Computed values

- Ca5 Sn4 in Pnma, #62: HSE06 calculated band gap 0.00 eV
- Sb2Te in Cmcm: HSE06 calculated band gap 0.00 eV
- C2 O1 S3 Sc6 in C2/m, #12: HSE06 calculated band gap 0.00 eV
- Mo1 N2 Zr1 in Pnma, #62: HSE06 calculated band gap 0.00 eV